Computed values

Formula & Theory & Remark & Activation energy (Ea) relative to the adsorbed reactant state [eV] \\
\hline
reaction Ti(N(CH3)2)Cl2* → Ti(N(CH3)2)Cl* + Cl* on Si/Ti-terminated C54-TiSi2(131) (axes a < b < c) & r²SCAN+rVV10//rev-vdW-DF2 & the same calculation in rev-vdW-DF2 missed its lab check & 0.95 \\